Q: What does GGA-PBEsol give for Pb₃CdSnTe₅ (#160) (under biaxial strain of -0.8% in the (0001) plane)?
A: The atomic volume is 31.4 Å³ per atom.

Task: estimate the GGA-PBEsol result for ordered Hf₀.₅Zr₁.₅SiC₃ (#156).
Answer: formation energy -0.06 eV/atom

Q: What does GGA-PBEsol give for Pb₄Ga₄GeS₁₂ (#114) (under biaxial strain of +2.4% in the (001) plane)?
A: The lowest zone-center optical phonon frequency (negative if imaginary) is 24.18 cm⁻¹.

Q: What does HSE06+D3 give for GeI₃ (#148)?
A: The theoretical energy gap is 2.89 eV.

Task: estimate the TPSS result for Ru₂CoNiSi₄ (#65) (under biaxial strain of +1.5% in the (010) plane).
Answer: theoretical energy gap 0.00 eV

Q: What does BEEF-vdW give for ScV₂O₆ (#12)?
A: The maximum site-projected spin moment is 0.506 μB.

Task: estimate the r2SCAN meta-GGA result for K₂I₃BrF₂ (#107).
Answer: formation energy -1.52 eV/atom

Q: What does MGGAC give for CaSnC2O6 (R-3) (+1.5% biaxial strain in the (0001) plane)?
A: The theoretical energy gap is 4.06 eV.

Q: What does DFT-LDA give for C₄H₁₀Se (#1) (at the lattice parameters of C₄H₁₀S)?
A: The average electron effective mass is 0.99 mₑ.

Q: What does TM give for Ca2CdCuO4 (Cmmm)?
A: The theoretical energy gap is 0.00 eV.

Q: What does WC give for Pb2Lu2O5 (P4/mmm)?
A: The formation energy is -2.38 eV/atom.

Q: What does PET-OMat-S (machine-learned potential) give for Sc₅As₄Te (#71) (remark: without LO-TO splitting)?
A: The ω_max(Γ) is 274 cm⁻¹.

Q: What does r2SCAN+D3(BJ) give for Al2TeSe (P-3m1)?
A: The formation energy is -0.59 eV/atom.

Q: What does GGA-PBEsol give for CrMn2Ir3 (Amm2)?
A: The density of states within about 0.2 eV of the Fermi energy is 0.829 states/eV per atom.

Q: What does r2SCAN meta-GGA give for Ti2Ni7 (Fmmm)?
A: The density of states within about 0.2 eV of the Fermi energy is 0.950 states/eV per atom.

Task: estimate the GGA-PBEsol result for CoAu₅ (#123).
Answer: density of states within about 0.2 eV of the Fermi energy 0.719 states/eV per atom, DOS spin polarization near E_F -64.66 %, maximum site-projected spin moment 1.785 μB, magnetocrystalline anisotropy K per atom (K > 0 for an easy axis) 0.038 meV/atom, magnetocrystalline anisotropy energy density (positive for an easy axis) 0.379 MJ/m³ and orbital magnetic moment μ_L of the most magnetic species 0.059 μB